First-principles data

According to MACE-MPA-0 (machine-learned potential), the (10-10) surface of Sc3Pd2Cu (P-3m1) (4.0 Å film) has an E_surf of 1.27 J/m2. At the r2SCAN level, the (101) facet of Sr8Ca (I4/mmm, No. 139) (10.6 Å slab) shows an E_surf of 0.44 J/m2. According to HSE06, the (11-20) surface of TaVCrC2 (R3m) (5.9 Å film) (remark: doubtful: it includes the strain energy of another functional's geometry) has an E_surf of 2.74 J/m2. According to r²SCAN+rVV10, the (10-10) surface of Cu2FeAlO4 (P-3m1) (12.2 Å film) (remark: doubtful: it includes the strain energy of another functional's geometry) has an E_surf of 1.08 J/m2. At the PBEsol level, the (110) facet of Ca2RuRhO6 (C2/m, No. 12) (5.9 Å slab) shows an E_surf of 1.51 J/m2. According to r²SCAN+SOC, the (0001) facet of Ba3MnN3 (P63/m, No. 176) (5.4 Å slab) has an E_surf of 0.49 J/m2. According to HSE06, the (010) facet of HgZn3Te4 (Cm, No. 8) (6.5 Å slab) has an E_surf of 0.24 J/m2. According to MACE-MPA-0 (machine-learned potential), the (10-10) facet of CoSnF6 (R-3, No. 148) (6.0 Å slab) has an E_surf of 0.48 J/m2. According to r2SCAN, the (10-10) facet of PdPtGe (P63mc, No. 186) (7.1 Å slab) has an E_surf of 1.72 J/m2. According to r2SCAN, the (10-10) facet of Zr2MoB6 (P6/mmm, No. 191) (9.3 Å slab) has an E_surf of 2.65 J/m2. At the LDA level, the (100) facet of InGaSSe (P2/m, No. 10) (18.9 Å slab) (remark: doubtful: it includes the strain energy of another functional's geometry) shows an E_surf of 0.56 J/m2. At the PBEsol level, the (110) facet of Pb2CdSeTe2 (C2/m, No. 12) (8.3 Å slab) shows an E_surf of 0.25 J/m2. According to r2SCAN, the (001) facet of Mg2LaPd (Cmcm, No. 63) (12.4 Å slab) has an E_surf of 0.96 J/m2. At the r²SCAN+D4 level, the (10-10) facet of Cs3F2Cl (P-3m1, No. 164) (11.4 Å slab) shows an E_surf of 0.38 J/m2. According to r2SCAN, the (100) surface of HfAgZn (P4/nmm) (7.8 Å film) has an E_surf of 1.68 J/m2. According to r2SCAN, the (11-20) facet of Mg4Rh2SnGe (P-6m2, No. 187) (4.4 Å slab) has an E_surf of 1.08 J/m2. According to vdW-DF3-opt2, the (100) facet of Mg3ZnO4 (P4/nmm, No. 129) (4.5 Å slab) (remark: doubtful: it includes the strain energy of another functional's geometry) has an E_surf of 2.32 J/m2. At the r²SCAN+D3(BJ)-ATM level, the (100) facet of La2Pd2Ge (P4/mbm, No. 127) (11.3 Å slab) shows an E_surf of 1.20 J/m2. According to HISS, the (010) facet of V5Co (Cmmm, No. 65) (18.3 Å slab) (remark: doubtful: it includes the strain energy of another functional's geometry) has an E_surf of 3.37 J/m2. At the r2SCAN level, the (10-10) facet of barium cuprate (BaCuO2) (P3121, No. 152) (6.5 Å slab) shows an E_surf of 0.70 J/m2. At the mBEEF level, the (010) surface of Ga6P5Sb (Cm) (11.7 Å film) (remark: doubtful: it includes the strain energy of another functional's geometry) shows an E_surf of 0.85 J/m2. According to PBEsol, the (100) facet of Cs2CdGeTe4 (I-42m, No. 121) (18.0 Å slab) has an E_surf of 0.18 J/m2. At the HSE06 level, the (001) facet of Au4Cu2Zn3 (C2/m, No. 12) (17.7 Å slab) (remark: doubtful: it includes the strain energy of another functional's geometry) shows an E_surf of 0.86 J/m2. At the r2SCAN level, the (110) facet of BiAsSe (Pnma, No. 62) (8.7 Å slab) shows an E_surf of 0.26 J/m2.